First-principles data

formula  space group  system  theory  result  experimental value
beta-TaNO  P21/c, no. 14  substitutional Ga on the Ta site (Ga_Ta), 1 in 8  r2SCAN+rVV10  net spin magnetisation per cell 2 μB; maximum local spin moment 0.561 μB  -
SrNiO3 (10-10)  P63mc, no. 186  9.3 Å film  LDA+U  conduction band minimum below the vacuum level 2.8 eV  -
Ru2ZnAl3 (101)  P4/mmm, no. 123  5.8 Å film  hybrid DFT (HSE06)  work function Φ 3.9 eV  -
AlB2  -  film, in (10-11) orientation,, about 10 Å thick, with Mn for the outermost Al  DFT (LDA)  electronic density of states near the Fermi level (within about 0.2 eV) 0.341 states/eV per atom; spin polarization around the Fermi energy -31.15 %; maximum local spin moment 2.993 μB  -
MgPb2S2Se  P-3m1, no. 164  neutral antisite Pb on the S sublattice (Pb_S), 24-atom cell  DFT (r2SCAN)  average outward movement of the atoms coordinating the defect site 0.150 Å; maximum atomic displacement in the host lattice 0.284 Å  -
MoSi2-type Ti2Pd  -  substitutional Al on the Pd site (Al_Pd), 1 in 9  DFT (r2SCAN)  electronic density of states near the Fermi level (within about 0.4 eV) 0.734 states/eV per atom  -
Mg3BN3  P4/mmm  (110) surface, 4.4 Å film  HSE12s  computed minimum direct energy gap 2.375 eV  -
Ta (0001)  P63/mmc, no. 194  5.0 Å film  DFT (PBEsol)  work function Φ 3.5 eV  Ta (Im-3m): work function 4.07 eV (thermionic emission)
SrHfO3  R-3, no. 148  neutral O vacancy (V_O), 30-atom cell, from the pure elements  DFT (PBEsol)  formation energy 6.6 eV  -
AsSeCl  C2/m, no. 12  nanosheet, 2 layers  EV93  VBM depth below vacuum 5.6 eV  -
AuCoF6  P-1, no. 2  -  rVV10  softest optical mode frequency at q = 0 (negative if unstable) 93.13 cm^-1  -
LaRhNiGa2  P4/nmm, no. 129  -  DFT (LDA)  electronic density of states near the Fermi level (within about 0.2 eV) 0.590 states/eV per atom  -